Simulation summary

Compound & Space group & System & Method & Remark & Result \\
\hline
4H-SiC & - & vacancy–gallium complex (v(Si)–Ga(Si)), Si(h)–Si(h) pair, M = 1 μB (q = 0), M = 2 μB (q = -1), metastable at q = -1 & r2SCAN & the same atoms are lower as another defect; may be a broken-symmetry spin state; the spin is unsure; the pair isn't bound at some charges; this method missed its lab check & (0/−1) level relative to the valence band maximum 0.45 eV; (0/−1) level's depth below the conduction band minimum 2.16 eV \\
Si dangling bond back-bonded to three O atoms near the interface of SiO2 on Si0.75Ge0.25(110) strained to Si & - & 4.3 Å into the amorphous SiO2 from interface 2, total charge 0, reaction: Si-Cl + H2O → Si-OH + HCl & HISS & one path at one site in one model; an end point may not be fully relaxed; not checked against measurements & backward barrier 0.57 eV \\
non-crystalline Ga-Zn oxide of metal composition Ga:Zn = 5:1 & - & Zn atom (bonded to 3 O at 1.88 to 1.92 Å), pristine, quenched model 4 & LAK on r2SCAN geometries & such values missed their lab check; a learned potential made the glass & ⁶⁷Zn quadrupole coupling constant (C_Q) 50.3 MHz \\
the gas-phase insertion NiCl2 + SiCl2 → Ni(SiCl3)Cl & - & - & PW6B95-D3(BJ)//ωB97X-D3(BJ) & the same calculation in ωB97M-V missed its lab check on transition metals' reaction enthalpies; an atom bridges the metal and another atom in the product & enthalpy change from reactants to products at 298 K -134.0 kJ mol⁻¹ \\
a single Ni adatom at an A step (with a square microfacet) of Al(111) & - & - & PBEsol & the adatom is metastable, as it's lower once it enters or rearranges the surface & ΔE(terrace → step foot) -1.212 eV \\
hexagonal Ta2AlC & P63/mmc, hexagonal & V_Al–Cl complex, Cl neighboring 3 Ta, incl. Al vacancy formation, μ_Cl from Cl2(g), μ_Al from pure Al & r2SCAN+rVV10 on rescaled r2SCAN geometries & not checked against measurements & energy of solution ΔE_sol (ZPE not included) 2.54 eV; solution energy including r2SCAN zero-point energy 2.58 eV \\
amorphous SiO2 functionalized with 2.1 trimethylsilyloxy and 2.1 OH groups per nm² & - & recoil ejection of Si(CH3)3 from the surface, Si(CH3)3 launched as a whole with 11.59 eV along the outward normal, its Si having 1 bond to surface O and lying 2.09 Å below the outermost atom, 1.45 nm² surface cell, T = 0 K, single trajectory & r2SCAN molecular dynamics & a learned potential made the glass & height gain of the Si(CH3)3 after 104.8 fs 3.51 angstrom; height gain of the Si(CH3)3 after 133.3 fs 4.02 angstrom \\
Si(110):H (1 H per topmost Si) & - & ordered monolayer of the alkene C6H12 (Si-H* + R-CH=CH2 → Si-CH2CH2R*, R = butyl) & rev-vdW-DF2 & not checked against measurements; a small difference, which magnifies errors & reaction energy ΔEr per molecule inserted into the monolayer (from 3.19 to 4.79 molecules/nm², negative if downhill) -1.8 eV \\
interstitial O near the interface of amorphous HfO2 on amorphous InGaZnO4 & - & 4.5 Å into the amorphous InGaZnO4 from interface 2, bonded to 2 O at charge +2, bonded to 1 In + 2 Zn at charge -2 & HSE06 & one site in one model; its depth differs with its charge; this method missed its lab check & isotropic 17O hyperfine parameter at the most spin-polarized atom in charge state -1 -54.4 MHz \\
regular Si-Si bond with added H and F near the interface of nitrided SiO2 on Si(001) & - & depth in Si = 1.2 Å, relative to interface 1 & HSE06 & one site in one model & total spin moment in charge state 0 0.00 μB \\
beta-Si3N4 & - & titanium–magnesium complex (Ti(Si)–Mg(Si)), net spin moment: 0 μB for charge -2, 1 μB for charge -3 & HSE06 & the pair isn't bound at some charges; such barriers missed their lab check, and real ones can be far lower & classical thermal barrier for electron capture from the 1D configuration-coordinate model, starting charge state -2 0.00 eV; Marcus barrier height for electron trapping at the defect with charge -2 0.00 eV \\
non-crystalline Ga-Zn oxide of metal composition Ga:Zn = 1:2 & - & O atom (bonded to 1 Ga and 3 Zn; 2.53 Å from the defect) at interstitial H (charge -1; as H on metal; nearest metals Zn at 1.7 Å, Ga at 1.7 Å, Zn at 2.7 Å, Zn at 3.0 Å and Zn at 3.1 Å) & LAK on r2SCAN geometries & such values missed their lab check; a learned potential made the glass; usually not the lowest form at this charge & nuclear quadrupole coupling constant C_Q of ¹⁷O 1.90 MHz \\
bare Ru(0001) & - & band of the in-plane vibration of H bonded to three Ru (mixed with the up-and-down vibration of H bonded to three Ru; the highest in wavenumber of 3 such; one mode per cell) at the reacting site after the step SiH2Cl* → SiH2* + Cl* (earlier: SiH2Cl2 dissociates at its bond to Cl), 1.0 nm² cell & r2SCAN+rVV10 & such values missed their lab check in r2SCAN+rVV10; two H had left the Si atom beforehand, which the equation doesn't show; the product may have lower forms & ν̃_harm 939 1/cm; harmonic band position after H → D exchange 665 1/cm \\
ligand redistribution ZrCl4(g) + BBr3(g) → ZrBrCl3(g) + BBr2Cl(g) & - & - & transition-state theory with Eckart tunneling on PW6B95-D3(BJ)//ωB97X-D3(BJ) & not checked against measurements & decadic logarithm of the reaction rate constant in cm³ per molecule per second at 100 °C in the high-pressure limit -15.9; decadic logarithm of the reaction rate constant in cm³ per molecule per second at 200 °C in the high-pressure limit -15.7; decadic logarithm of the reaction rate constant in cm³ per molecule per second at 300 °C in the high-pressure limit -15.5; decadic logarithm of the reaction rate constant in cm³ per molecule per second at 400 °C in the high-pressure limit -15.4 \\
non-crystalline TeO2 & - & reaction Te-O + HF → Te-F + H-O of one molecule with one Te-O bond, single 1.89 Å bond picked for low TS energy, attacked Te 4-fold coordinated by O, leaving O 2-fold coordinated by Te, bond angle at that O 107° & rev-vdW-DF2 on r2SCAN+rVV10 geometries & barely checked against measurements; a learned potential made the glass; probably about 0.2 eV too low, to judge by coupled cluster on molecules; the highest of 3 saddles & TS energy (relative to the isolated molecule and bare glass) -0.29 eV; reaction barrier measured from the molecule's most stable state beside the bond 0.44 eV \\
interstitial hydrogen close to the interface between HfO2 and GaAs(110) & - & 5.4 Å into the amorphous HfO2 from interface 1, the upper (110) face of GaAs against HfO2, bonded to 1 O at charge +1, bonded to 2 Hf at charge -1, Fermi level at the VBM of GaAs, against H2 molecules & HSE06 & one site in one model; the H stays a proton, with its electrons on the stack's own atoms; not checked against measurements & formation energy of the defect with charge q = 0 2.05 eV \\
zinc- and tin-codoped wurtzite GaN, with 25% and 25% of cation sites occupied, respectively & - & zero stress, single Ga24Zn12Sn12N48 SQS, homogeneous polarization switching via the nonpolar h-BN-like phase & HSE06 on r2SCAN+rVV10 geometries & - & computed band-gap energy (at the transition state) 1.07 eV \\
non-crystalline In-Zn oxide of metal composition In:Zn = 1:2 & - & O atom (bonded to 1 In and 3 Zn at 1.93 to 2.14 Å), pristine, quenched model 6 & r2SCAN with semicore states & such values missed their lab check; a learned potential made the glass & nuclear quadrupole coupling constant C_Q of ¹⁷O 2.25 MHz \\
SiO2 on the polar planes of SiC (4H polytype) & - & added N atom (bonded to 3 Si at 1.78 to 1.97 Å; 0.3 Å into the amorphous SiO2 from the interface at the Si face (0001) of 4H-SiC) at a C dangling bond (backed by three Si, a C adatom over a second-layer C) with N in place of the C (charge -1; spin moment 1 μB; 0.3 Å into the amorphous SiO2 from the interface at the Si face (0001) of 4H-SiC) in a stack & HSE06 ΔSCF & atoms' shifts narrowly missed their lab check; one small model of the interface; the mean of any spin-split line; its carriers may lie in a trap of the stack's own; atoms move off their sites & N 1s XPS peak position in binding energy (4H-SiC VBM at zero, calibrated to one measured peak) 393.81 eV \\
hexagonal BN & - & vacancy–nitrogen complex (v(B)–N(B)), at the measured lattice, charge 0, spin 1/2, about Cs symmetry, nucleus: B with 3 N at 1.40 to 1.46 Å, 2.84 Å from the atom with the most spin & PBEsol on HSE06 geometries & - & ¹¹B isotropic HFCC -4.87 MHz; A_dip(¹¹B) (A∥ = A_iso + 2A_dip) 2.76 MHz; ¹¹B quadrupolar coupling constant CQ 3.45 MHz; Voronoi spin population of the atom 0.001 electrons \\
HfO2:Pr (18.8 cat%) in the monoclinic P21/c phase with compensating V_O on 4.69% of sites & - & fully relaxed, single Hf26Pr6O61 SQS & HSE06 & not checked against measurements; 4f levels left out & computed band-gap energy (counting any defect levels) 5.50 eV \\
[Cd(C2H4NO2)2(H2O)2] in water & - & octahedral, singlet, ligand bound by 2 amine N and 2 carboxyl O; ligand, in any protonation state: glycinate & ωB97M-V/SMD//B3LYP-D4 with 12 explicit outer waters & - & net IAO charge on the outer-sphere waters -0.23 e \\
gaseous W(CO)4(PMe3) & - & name: tetracarbonyl(trimethylphosphine)tungsten & G0W0@ωB97X-D3(BJ)//ωB97X-D3(BJ) & not checked against measurements & binding energy of occupied level 7, counted from the highest, with levels of like energy grouped 14.2 eV; binding energy of occupied level 8, counted from the highest, with levels of like energy grouped 14.3 eV; binding energy of occupied level 9, counted from the highest, with levels of like energy grouped 14.4 eV; binding energy of occupied level 10, counted from the highest, with levels of like energy grouped 14.7 eV; binding energy of occupied level 11, counted from the highest, with levels of like energy grouped 14.7 eV; binding energy of occupied level 12, counted from the highest, with levels of like energy grouped 15.1 eV \\
one adsorbed Ga atom on the bare (110) surface of InAs & - & - & transition-state theory on HSE06//r2SCAN+rVV10 with r2SCAN+rVV10's prefactor & the same calculation in r2SCAN+rVV10 missed its lab check on barriers & jump rate per path in the next-easiest direction after the easiest at 25 °C 95000 s⁻¹; jump rate per path in the next-easiest direction after the easiest at 100 °C 2.8e+06 s⁻¹; jump rate per path in the next-easiest direction after the easiest at 250 °C 1.3e+08 s⁻¹; jump rate per path in the next-easiest direction after the easiest at 400 °C 1.1e+09 s⁻¹ \\
Si dangling bond with two Si back bonds and one O back bond near the Si(001)/HfO2 interface after Br addition & - & interface 1 (HfO2 on the upper Si(001) face), 0.5 Å into the Si & HISS & one site in one model; the site was built around H, so may be tight; a lower structure may be missing; the passivant also bonds to other atoms; not checked against measurements & dissociation energy for release of a free Br atom, defect charge q = 0 in both initial and final states 2.99 eV; Eb vs. free Br atom (EF = EV of Si, positive if bound) 2.57 eV; bromine binding energy referenced to the free atom for a Fermi level in the middle of the silicon band gap (positive when bound) 2.99 eV; Br detachment energy to a free atom (electron chemical potential at the Si conduction band bottom, positive if bound) 2.94 eV \\
the aqueous reaction HF + SiH2(OH)(GeH3) → SiHF(OH)(GeH3) + H2 & - & undissociated molecules at 1 mol/L in pure water, no explicit solvent & ωB97M-V/SMD//B3LYP-D4 & checked against only a few measurements; the continuum hydrates HF too weakly & reaction Gibbs energy ΔrG at 25 °C -114.1 kJ mol⁻¹; electronic reaction energy ΔE -111.5 kJ mol⁻¹ \\
gaseous Os(OH)4 & - & name: tetrahydroxoosmium & G0W0@ωB97X-D3(BJ)//ωB97X-D3(BJ) & not checked against measurements; a ground state's spin is unsure & binding energy of occupied level 7, counted from the highest, with levels of like energy grouped 12.2 eV; binding energy of occupied level 8, counted from the highest, with levels of like energy grouped 12.8 eV; binding energy of occupied level 9, counted from the highest, with levels of like energy grouped 12.9 eV; binding energy of occupied level 10, counted from the highest, with levels of like energy grouped 13.2 eV; binding energy of occupied level 11, counted from the highest, with levels of like energy grouped 13.7 eV; binding energy of occupied level 12, counted from the highest, with levels of like energy grouped 14.1 eV \\
hexagonal TaB2 & P6/mmm, hexagonal & rhodium interstitial migration & RPBE on r2SCAN geometries & not checked against measurements & in-plane migration barrier, (001) plane 4.12 eV; upper bound on the 3D migration barrier 4.21 eV; highest saddle-point energy along the Rh diffusion path relative to bulk Rh 9.45 eV; E_int − E_min, with E_int for the true interstitial and E_min for the lowest-energy form, on a host site 3.94 eV; diffusion barrier between interstitial sites, excluding paths that rest on a host atom's site 0.19 eV \\
alpha-Al2O3 & R-3c, rhombohedral & native aluminum interstitial (Al(i)), M_tot = 1 μ_B at q = 0, M_tot = 0 μ_B at q = -1, metastable state at q = -1 & DD-r2SCAN + one-dimensional multiphonon theory with HSE06 coupling & the carrier changes its orbital on the way; such values missed their lab check badly, and real capture can be far faster & σn (direct multiphonon, 300 K, q = 0) 3.2e-14 cm² \\
a Si dangling bond (backed by two N and one O) with Al in place of the Si near the interface of Si4O5N2 on Si(001) & - & 4.1 Å into the amorphous Si4O5N2 from interface 1 & HISS & one site in one model; a hybrid's energy for a metal is a doubtful reference; not checked against measurements & passivation reaction energy (negative if exothermic) exchanging atoms with fcc Al and Si (Fermi level at mid-gap of Si) -1.60 eV \\
amorphous Ni72Al18C10 & - & melt-quenched, begun with parallel moments, atoms at rest & r2SCAN + Kubo-Greenwood on PBEsol geometries & the same calculation in PBEsol missed its lab check on glasses; some light atoms bonded to each other; this functional tends to overestimate metals' moments; a learned potential made the glass & channel-resolved ρ0, spin parallel to the initial moments 180 micro-ohm cm; residual resistivity of the spin channel antiparallel to the starting moments 210 micro-ohm cm \\
3-atom Zn cluster on the bare TiC(100) surface & - & most stable configuration found, no reaction with the surface & RPBE & the same calculation in r2SCAN+rVV10 missed its lab check & average adatom–adatom binding energy per atom of the cluster, isolated-adatom reference (positive = attractive) 0.28 eV; detachment energy of one atom to an isolated adatom 0.69 eV; energy per atom relative to the bulk metal 0.42 eV; average energy per atom needed to remove all atoms of the cluster from the surface to vacuum as free atoms 0.32 eV \\